Calculated properties

[r2SCAN] rhombohedral CrGaInScO6 [R3]: a = 5.188 Å, c-axis length = 14.04 Å, ρ = 5.746 g/cm^3, mean nearest-neighbour (NN) spacing = 1.991 Å
[PBEsol] monoclinic potassium fluoroselenite (KSeO2F) [P2_1/m]: volume = 17.9 Å3/atom